Task: estimate the MACE-MPA-0+D3(BJ) (machine-learned potential) result for Na2LiN3C3O3 (Cm) (remark: doubtful: the cell and its end members may not have kept one structure).
Answer: mixing energy relative to NaNCO and LiNCO in the R3m structure 0.823 meV per atom